DFT results

DFT (PBEsol) run on Bi2Al4O9 (Pbam), neutral Bi vacancy, 30-atom cell finished: total spin moment per cell = 1.007 Bohr magnetons, largest single-site spin moment (m_max) = 0.394 Bohr magnetons
DFT (PBE) run on indium antimonide-I, neutral point defect Sb_In, supercell of 32 atoms (remark: doubtful: the moment doesn't fit the electron count, so bands are partly filled on this k-mesh) finished: total spin moment per cell = 0.748 Bohr magnetons, largest single-site spin moment (m_max) = 0.057 Bohr magnetons
vdW-DF run on spinel cadmium chromite (Fd-3m, cubic), point defect Ga_Cd, 1 in every 4 substituted (remark: doubtful: the moment doesn't fit the electron count, so bands are partly filled on this k-mesh) finished: total spin moment per cell = 24.5 Bohr magnetons, largest single-site spin moment (m_max) = 2.901 Bohr magnetons
revTPSS run on ordered In1.5Ga0.5O3 (R3, rhombohedral), point defect Cd_Ga, 1 in every 4 substituted finished: total spin moment per cell = 1 Bohr magnetons, largest single-site spin moment (m_max) = 0.104 Bohr magnetons